{"formula": "MoReS4", "sg": "C2/m, monoclinic", "case": "2D slab, 2-layer stack", "xc": "DFT-PBE", "electron work function [eV]": 4.2}
{"formula": "Cd2SeTe", "sg": "P4/nmm", "case": "(100) surface, 6.3 Å film", "xc": "DFT-r2SCAN", "electron work function [eV]": 4.9}